First-principles data

compound, symmetry, functional, remark, bulk over shear modulus, longitudinal sound speed [km/s], transverse sound speed [km/s], mean sound speed [km/s], Debye temperature [K], minimum lattice thermal conductivity [W/(m K)]
ScTiCu4Al2, I41/amd, r2SCAN meta-GGA, "metallic, and in good metals electrons carry most of the heat", 2.05, 6.07, 3.30, 3.68, 456, 1.2